Computed values

[GGA-PBEsol] ordered In₀.₈Ga₀.₂As in I4̄: volume = 27 Å³/atom